When the (10-1) surface of AgAsSe in P21 (ending in Ag over AsSe) is calculated with r²SCAN, the outer atoms move out from slab middle (Ag) is -1.28 Å.
When tellurium replacing antimony (Te_Sb) in arsenopyrite-type RhSb2 (Wyckoff 4e, x = 0.35, y = 0.64, z = 0.13) is calculated with HSE, the transition level above valence band (+1/0) is 0.12 eV and the transition level below conduction band (+1/0) is 0.00 eV.
We ran r²SCAN on a (103) slab of LuNi2Si2 in I4/mmm, no. 139 (Ni-terminated, with Si beneath) and found that its outer atoms move out from slab middle (Ni) is -0.32 Å.
We ran r²SCAN on a neutral missing zirconium atom (v_Zr) in Hf7O16Zr in P1, no. 1 (zirconium-rich environment) and found that its unrelaxed formation energy is 18.50 eV and its change of net moment is 2 μB.